Computed values

AlRh7 in Fm-3m
functional: GFN1-xTB (tight binding)
volume: 13.5 Å³/atom